First-principles data

[r2SCAN] PdSi (palladium monosilicide) (Pnma), MnP-type structure, axes b < a < c, in shear on (010) along [100], other stresses relaxed: E_strain at shear strain γ = 21% = 118.6 meV atom⁻¹, E_strain at shear strain γ = 24.5% = 146.1 meV atom⁻¹, E_strain at shear strain γ = 28% = 173.3 meV atom⁻¹
[harmonic transition-state theory on optB88-vdW//rev-vdW-DF2] the reaction SiBrCH3* → SiCH3* + Br* on Mo(110) (remark: the same calculation in rev-vdW-DF2 missed its lab check on barriers; the saddle is mainly another motion than the bond's breaking): base-10 logarithm of the forward reaction rate constant in s⁻¹ at 200 °C = 11.8, base-10 logarithm of the forward reaction rate constant in s⁻¹ at 300 °C = 11.9, base-10 logarithm of the forward reaction rate constant in s⁻¹ at 400 °C = 12.0, log10 kb (s⁻¹ per site, unit coverages) at 300 °C = -4.2
[B3LYP-D4/C-PCM] fourth intermediate in the aqueous cleavage of the Si-N bond of Si(NH2)2-NH in the ring Si(NH2)2NH(SiH2NH)3 (a cluster model of silicon nitride) by acid hydrolysis with H3O⁺, 3 further explicit waters, etchant at 1 mol/L, associative path; at this point: adduct: Si(central)–N(leaving) bond length = 1.977 angstrom, new Si–O bond length = 1.657 angstrom, angle between the newly bound group and the leaving group at the reaction center = 88 °
[HISS + one-dimensional multiphonon theory with HSE06 coupling] 4H-silicon carbide (P63mc), Ti_{Si}–H_{i} complex, on the quasi-cubic site of Si, net spin 0 μB at charge +1 and 1 μB at charge 0 (remark: one charge is never the lowest (negative U); one vibration describes it poorly; from an extrapolated curve; other routes probably dominate; such values missed their lab check badly, and real capture can be far faster): direct multiphonon electron capture cross-section at room temperature, charge state +1 = 4.4e-17 cm²